First-principles data

When AlGa2NP2 (No. 44) is calculated with N12 (remark: without LO-TO splitting), the highest optical phonon frequency at Γ is 520 cm⁻¹.
We ran PET-OMAD-S (machine-learned potential) on CuHf2W (No. 123) (remark: without LO-TO splitting) and found that its highest optical phonon frequency at Γ is 166 cm⁻¹.
When Sr6CuN (C2/m) is calculated with PBEsol (remark: without LO-TO splitting), the highest optical phonon frequency at Γ is 252 cm⁻¹.
We ran PBEsol on double perovskite AlNbO6Sr2 ((111) biaxial strain, ε = +3%) (remark: without LO-TO splitting) and found that its highest optical phonon frequency at Γ is 788 cm⁻¹.
When AuHf2Mn (No. 123) is calculated with HSE12s (remark: without LO-TO splitting), the highest optical phonon frequency at Γ is 241 cm⁻¹.
When HSY (No. 194) ((11-20) biaxial strain, ε = -1%) is calculated with PBEsol (remark: without LO-TO splitting), the highest optical phonon frequency at Γ is 1250 cm⁻¹.
When Co2N (No. 58) is calculated with PBEsol (remark: without LO-TO splitting), the highest optical phonon frequency at Γ is 632 cm⁻¹.
When RuCu3 (I4/mmm) is calculated with PBEsol (remark: without LO-TO splitting), the highest optical phonon frequency at Γ is 263 cm⁻¹.